Calculated properties

crystal; symmetry; system; theory; remark; result
t-tellurium; -; (101̄1) face, 14.8 Å film; revPBE; doubtful: it includes the strain energy of another functional's geometry; surface energy γ 0.3 J/m2
Li2MgTl; Fm-3m; (110) surface, 4.7 Å film; PBEsol; -; "nearest-neighbor distance averaged over all atoms 2.947 Å; slab thickness between the outermost nuclei 3.352 Å; minimum interatomic distance 2.938 Å"